First-principles data

We ran DFT-r2SCAN on the (001) surface of Co1 Ga1 La1 (C2/m, No. 12) and found that its work function is 2.46 eV.

When Ir1 Ru3 Se2 Te6 (R-3, No. 148) is calculated with DFT-r2SCAN, the bulk modulus is 126 GPa.

We ran DFT-r2SCAN on Mn3 Mo1 N4 (I-42m, No. 121) and found that its density is 5.36 g/cm³, its energy above competing phases is 16 meV/atom and its cohesive energy is 4.91 eV/atom.

We ran HSEsol on LiGdCu8Mg2Si4Te4Se12 (Pm) and found that its volume is 22.7 Å³/atom.